DFT results

LaLu2NbO7 [Cmcm] / DFT-HSE06 / computed smallest direct gap: 4.511 eV